First-principles data

SiHI2 on Ru/Si-terminated CsCl-type RuSi(110) precovered with 5.1 I atoms per square nanometre, surface cell area 0.97 nm² | rev-vdW-DF2 | minimum adsorbate–surface Si–Ru distance: 2.42 Å | minimum adsorbate–surface H–Ru distance: 1.72 Å | longest I-Si bond length in the adsorbate: 2.50 Å | Si-H bond length of the adsorbed species: 1.71 Å